Computed values

Within DFT (r2SCAN), the (01-13) Sn5As6 surface in P-3m1, trigonal is found to have a surface energy of 0.20 J/m^2.

Within DFT (r2SCAN), the (100) Lu3Mg2GaHf2O12 surface in I41/acd, tetragonal is found to have a surface energy of 1.53 J/m^2.

Within DFT (r2SCAN), CsCa2W2ReO12 in C2/c, monoclinic is found to have a net magnetic moment μ of 0.00 μ_B/atom.

Mg32TeSe25S6 in P-6m2, hexagonal was studied in DFT (PBEsol), where its shear modulus μ equals 36 GPa and its Young's modulus (Y) equals 91 GPa.

CsNb3Ge5 in P6/mmm was studied in r2SCAN+rVV10, where its density equals 6.76 g cm⁻³, its energy above the lowest-energy combination of other phases equals 233 meV per atom, its cohesive energy (E_coh) equals 4.77 eV/atom and its density of states at the Fermi level equals 0.34 per eV per atom.

Within DFT (PBEsol), ZrGe7O16 in C2, monoclinic is found to have a volume per atom of 16.3 A^3/atom.

Within DFT (r2SCAN), Ca3Ho3MnBi2 in P-62m is found to have a density of 6.59 g cm⁻³, an energy above the lowest-energy combination of other phases of 89 meV per atom and a density of states at the Fermi level of 0.51 per eV per atom.

Sc5N4 in R-3m was studied in r2SCAN+rVV10, where its volume per atom equals 12.8 A^3/atom.

Within r2SCAN+rVV10, BaSrGaSbO6 in F-43m, cubic is found to have a density of 6.78 g cm⁻³, an energy above the lowest-energy combination of other phases of 11 meV per atom and a cohesive energy (E_coh) of 5.23 eV/atom.

Ho2ScOsB8 in Pmc21 was studied in DFT (r2SCAN), where its density equals 8.52 g cm⁻³, its energy above the lowest-energy combination of other phases equals 81 meV per atom and its density of states at the Fermi level equals 0.12 per eV per atom.

the (10-14) BiIn(BO3)2 surface in R-3, rhombohedral was studied in DFT (r2SCAN), where its E_vac − E_VBM equals 6.57 eV.

Within r2SCAN+rVV10, the (201) surface of AcSCl in Pnma is found to have an E_vac − E_VBM of 5.96 eV.

Cs2RbLuH6 in Fm-3m, cubic was studied in DFT (r2SCAN), where its net magnetic moment μ equals 0.00 μ_B/atom.

the (100) SrCa3O4 surface in Cmmm, orthorhombic was studied in DFT (r2SCAN), where its surface energy equals 0.71 J/m^2.

Within DFT (r2SCAN), Na2ZnTiS4 in I-4, tetragonal is found to have an enthalpy of formation of -1.31 eV/atom.

Ti3SiB4 in P63/mmc, hexagonal was studied in DFT (r2SCAN), where its volume per atom equals 10.2 A^3/atom.